DFT results

crystal & case & method & remark & binding energy (positive if bound) relative to 2 separate atoms of interstitial H 7.9 Å into the Si (Fermi level at the VBM of Si) [eV] \\
\hline
Si vacancy with added 2 H near the interface of HfO$_2$ on Si(001) & distance from interface 1 3.1 Å, within Si, upper (001) face adjoining HfO$_2$ & HSE06 & one site in one model; includes a wider rearrangement of the stack; its rebonding leaves an atom further out short of a bond; the passivant doesn't stay bonded at the defect; its depth differs with its charge; not checked against measurements & 2.56 \\